First-principles data

magnesium vanadium nitride (MgV3N) [#221]
functional: PBEsol
incompressibility: 191 GPa

TiMo4In [F-43m]
functional: r²SCAN
incompressibility: 191 GPa

zirconium tantalum niobium nitride (Zr2Ta3NbN2) [#99]
functional: PET-OMat-S (machine-learned potential)
incompressibility: 191 GPa

sodium aluminum tungstate [#164]
functional: MACE-MPA-0 (machine-learned potential)
incompressibility: 48 GPa

Sr2LaNbO6 [C2/m]
functional: PBEsol
incompressibility: 132 GPa

carbon disulphide [#136], at a pressure of 1.5 GPa
functional: PET-MAD-S 1.6+D3(BJ) (machine-learned potential)
incompressibility: 15 GPa

rubidium lead arsenide (RbPbAs) [#186]
functional: PET-MAD-S 1.6+D3(BJ) (machine-learned potential)
incompressibility: 25 GPa

intermetallic Lu3Co2Zn [#123]
functional: PBEsol
incompressibility: 95 GPa

3R-tungsten disulphide [#160]
functional: r²SCAN+rVV10
incompressibility: 61 GPa
measured: WS2 (P63/mmc): bulk modulus = 61 GPa

ScTiNi4Al2 [P-6m2]
functional: r²SCAN
incompressibility: 145 GPa

C3PTa4 [#166]
functional: HSE06
incompressibility: 294 GPa

zinc indium tin nitride (ZnIn2SnN4) [#6]
functional: SOGGA11
incompressibility: 133 GPa

intermetallic Au2NiSn [#123]
functional: SevenNet-l3i5 (machine-learned potential)
incompressibility: 125 GPa

Pb2MgSn2Se5 [R-3m]
functional: PET-OMat-S (machine-learned potential)
incompressibility: 47 GPa

intermetallic LiCu3 [#221], keeping the AuCu3 lattice
functional: SevenNet-l3i5 (machine-learned potential)
incompressibility: 54 GPa

potassium magnesium cobalt hydride (K2MgCoH6) [#164]
functional: HSE06
incompressibility: 21 GPa

intermetallic Pt4PdCo7 [#2]
functional: EAM (force field)
incompressibility: 216 GPa

InAl3P3As [P3m1]
functional: HSE06
incompressibility: 81 GPa

RuCo4Ni5 [P3m1]
functional: PET-OMat-S (machine-learned potential)
incompressibility: 191 GPa

intermetallic Au5In [#155]
functional: r²SCAN
incompressibility: 136 GPa

AsLi3S3Te [#160]
functional: MACE-MPA-0 (machine-learned potential)
incompressibility: 12 GPa

La4Ru3Cu [Pmm2]
functional: PET-OMat-S (machine-learned potential)
incompressibility: 63 GPa

strontium magnesium hydride (Sr2MgH6) [#164]
functional: LDA
incompressibility: 51 GPa

indium gallium aluminum phosphide (InGa2Al3P6) [#156]
functional: GFN1-xTB (tight binding)
incompressibility: 71 GPa

intermetallic AuAgSn4 [#227]
functional: PET-OMat-S (machine-learned potential)
incompressibility: 54 GPa

intermetallic Ga3Sn2 [#166]
functional: PBEsol
incompressibility: 57 GPa

CSi3 [P-4m2]
functional: PBEsol
incompressibility: 128 GPa

Sr2Pd4As3Sb [P-4m2]
functional: PET-MAD-S 1.6 (machine-learned potential)
incompressibility: 90 GPa

C2H6IP [#61]
functional: rVV10
incompressibility: 10 GPa

intermetallic EuHg [#221]
functional: r²SCAN
incompressibility: 40 GPa

Sc5AsTe4 [Immm]
functional: PBEsol
incompressibility: 73 GPa

B2PAs [I-42d]
functional: HSE06
incompressibility: 161 GPa